formula, space group, functional, remark, ΔE_mix vs. Pm3̄m NiMn and Pm3̄m CoMn [meV per atom]
CoNiMn₂, "P4/mmm, tetragonal", RPA@PBEsol, doubtful: it includes the strain energy of another functional's geometry, -31.28